DFT results

alpha-quartz SiO2 (P3221), As on Si's site next to interstitial H, charge +1, spin 1/2, about C1 symmetry by hybrid DFT (HSE06) (remark: this charge is never the stable one) → net spin magnetization summed over all As sites 0.40 electrons, net spin magnetization summed over all H sites 0.01 electrons, net spin magnetization summed over all O sites 0.58 electrons, net spin magnetization summed over all Si sites 0.01 electrons
zinc-blende GaAs (F-43m), interstitial C, charge 0, spin 1, about Cs symmetry by r2SCAN on HSE06 geometries → net spin magnetization summed over all As sites 0.95 electrons, net spin magnetization summed over all C sites 0.79 electrons, net spin magnetization summed over all Ga sites 0.25 electrons